HfZn₅ [Cmmm] by r²SCAN => bulk modulus B 106 GPa